Calculated properties

r2SCAN meta-GGA run on Ta substituting for Sc at the Σ3 (112)[1-10] symmetric tilt grain boundary in L12 Al3Sc, 1.22 solute atoms per nm² finished: shortest Ta-Al distance = 2.72 Å, Bader charge of the Ta solute = -1.13 e, expansion normal to the boundary, relative to the clean one = -0.06 Å